Computed values

## T-phase (P4mm) KNbO$_{3}$ (001) layer between two grounded Pd (001) contacts, 16 cation planes thick, ending in NbO2 below and KO above, fcc Pd strained to fit the film, abrupt single-domain model, polarized toward the top interface, planes counted from the interface that the polarization points away from
r2SCAN+rVV10 results
remark: not checked against measurements
average cation Bader charge in cation layer 13: 2.84 e
average cation Bader charge in cation layer 14: 0.83 e
average cation Bader charge in cation layer 15: 2.81 e
average cation Bader charge in cation layer 16: 0.80 e

## short-circuited SrRuO$_{3}$/PbZr$_{0.5}$Ti$_{0.5}$O$_{3}$/SrRuO$_{3}$ (001) capacitor with a tetragonal P4mm film and SrO-terminated electrodes, 17 cation planes thick, ending in (Zr,Ti)O2, ordered alloy, cubic perovskite SrRuO3 strained to fit the film, abrupt single-domain model, planes counted from the interface that the polarization points away from
r2SCAN+rVV10 results
remark: not checked against measurements
average cation Bader charge in cation layer 13: 2.47 e
average cation Bader charge in cation layer 14: 1.41 e
average cation Bader charge in cation layer 15: 2.47 e
average cation Bader charge in cation layer 16: 1.40 e
average cation Bader charge in cation layer 17: 2.44 e

## T-phase (P4mm) BaTiO$_{3}$ (001) layer between two grounded Pt (001) contacts, 17 cation planes thick, ending in TiO2, fcc Pt strained to fit the film, abrupt single-domain model, planes counted from the interface that the polarization points away from
r2SCAN+rVV10 results
remark: not checked against measurements
average cation Bader charge in cation layer 13: 2.29 e
average cation Bader charge in cation layer 14: 1.56 e
average cation Bader charge in cation layer 15: 2.29 e
average cation Bader charge in cation layer 16: 1.56 e
average cation Bader charge in cation layer 17: 2.12 e

## T-phase (P4mm) PbTiO$_{3}$ (001) layer between two grounded V (001) contacts, 16 cation planes thick, ending in TiO2 below and PbO above, bcc V strained to fit the film, abrupt single-domain model, polarized away from the top interface, planes counted from the interface that the polarization points away from
r2SCAN+rVV10 results
remark: not checked against measurements; the electrode is strained by up to 7.9%
average cation Bader charge in cation layer 13: 1.42 e
average cation Bader charge in cation layer 14: 2.26 e
average cation Bader charge in cation layer 15: 1.43 e
average cation Bader charge in cation layer 16: 1.75 e